Calculated properties

Ru2Hf2C3 in C2/m; r²SCAN; mean bond length between the Ru site and its 4 nearest neighbours: 2.057 Å
RuScC2 in P4/nmm, #129, in the ScFeC2 lattice; GGA-PBEsol (remark: doubtful); mean bond length between the Ru site and its 4 nearest neighbours: 2.082 Å
Ru2Nb2C3 in C2/m; r²SCAN; mean bond length between the Ru site and its 4 nearest neighbours: 2.050 Å